{"formula": "gas-phase dissociation BCl2(NMe2)⁺ → BCl2 + NMe2⁺", "xc": "ωB97M-V//ωB97X-D3(BJ)", "remark": "not checked against measurements; a ground state's spin is unsure; the ion is taken intact, though it has a lower isomer", "dissociation energy (T = 0 K) [eV]": 5.14}
{"formula": "gas-phase elimination of an atomic fluorine anion from C5F10O⁻ to leave (CF3)2CFC(O)CF2", "case": "parent molecule: perfluoro(3-methyl-2-butanone)", "xc": "ωB97M-V//ωB97X-D3(BJ)", "remark": "not checked against measurements", "dissociation energy (T = 0 K) [eV]": 2.96}
{"formula": "loss of neutral OAc from Rh(OAc)3⁻ to form Rh(OAc)2⁻ in the gas phase", "xc": "ωB97M-V//ωB97X-D3(BJ)", "remark": "not checked against measurements", "dissociation energy (T = 0 K) [eV]": 3.35}
{"formula": "gas-phase dissociation HfCl4(PMe3)⁺ → HfCl4⁺ + PMe3", "xc": "ωB97M-V//ωB97X-D3(BJ)", "remark": "not checked against measurements", "dissociation energy (T = 0 K) [eV]": 3.99}
{"formula": "gas-phase dissociation SbH2(NEtMe)⁻ → SbH(NEtMe) + H⁻", "xc": "ωB97M-V//ωB97X-D3(BJ)", "remark": "not checked against measurements; the ion is at best metastable", "dissociation energy (T = 0 K) [eV]": 1.62}
{"formula": "gas-phase dissociation GaH3(NH3)⁺ (in loosely held pieces) → GaH2(NH3)⁺ + H", "xc": "ωB97M-V//ωB97X-D3(BJ)", "remark": "not checked against measurements", "dissociation energy (T = 0 K) [eV]": 0.54}
{"formula": "gas-phase dissociation MoCp2(OH)2⁻ (rearranged) → MoCp(OH)2⁻ + Cp", "xc": "ωB97M-V//ωB97X-D3(BJ)", "remark": "not checked against measurements; a ground state's spin is unsure", "dissociation energy (T = 0 K) [eV]": 2.30}
{"formula": "the gas-phase dissociation HfCp(NMe2)3⁺ → HfCp(NMe2)2 + NMe2⁺", "xc": "ωB97M-V//ωB97X-D3(BJ)", "remark": "not checked against measurements; a ground state's spin is unsure; the ion is taken intact, though it has a lower isomer", "dissociation energy (T = 0 K) [eV]": 5.98}
{"formula": "gas-phase dissociation Ta(NEt)Cl3⁻ → TaCl3 + NEt⁻", "xc": "ωB97M-V//ωB97X-D3(BJ)", "remark": "not checked against measurements; a ground state's spin is unsure; spin-contaminated", "dissociation energy (T = 0 K) [eV]": 6.96}
{"formula": "the gas-phase dissociation BH2(OEt)⁺ → BH2⁺ + OEt", "xc": "ωB97M-V//ωB97X-D3(BJ)", "remark": "not checked against measurements; a structure keeps a stray imaginary mode", "dissociation energy (T = 0 K) [eV]": 4.05}
{"formula": "gas-phase dissociation BCl2(dmp)⁺ → BCl(dmp)⁺ + Cl", "case": "dmp: 3-dimethylaminopropyl", "xc": "ωB97M-V//ωB97X-D3(BJ)", "remark": "not checked against measurements", "dissociation energy (T = 0 K) [eV]": 0.86}
{"formula": "the gas-phase dissociation ZnCl(iPr-amd)⁺ → ZnCl⁺ + iPr-amd", "case": "iPr-amd: N,N'-diisopropylacetamidinato", "xc": "ωB97M-V//ωB97X-D3(BJ)", "remark": "not checked against measurements", "dissociation energy (T = 0 K) [eV]": 5.08}
{"formula": "gas-phase dissociation WF6(NHMe2)⁻ (in loosely held pieces) → WF5(NHMe2) + F⁻", "xc": "ωB97M-V//ωB97X-D3(BJ)", "remark": "not checked against measurements", "dissociation energy (T = 0 K) [eV]": 3.25}
{"formula": "the gas-phase dissociation SnHCl2⁻ → SnHCl + Cl⁻", "xc": "ωB97M-V//ωB97X-D3(BJ)", "remark": "not checked against measurements", "dissociation energy (T = 0 K) [eV]": 2.12}
{"formula": "gas-phase dissociation MoO2Et⁺ → Mo(O)Et⁺ (rearranged) + O", "xc": "ωB97M-V//ωB97X-D3(BJ)", "remark": "not checked against measurements; unsure, as CCSD(T) disagrees; a ground state's spin is unsure", "dissociation energy (T = 0 K) [eV]": 5.41}
{"formula": "gas-phase dissociation Ru(dmbd)(CO)⁺ → Ru(dmbd) + CO⁺", "case": "dmbd: 2,3-dimethylbutadiene", "xc": "ωB97M-V//ωB97X-D3(BJ)", "remark": "not checked against measurements", "dissociation energy (T = 0 K) [eV]": 9.67}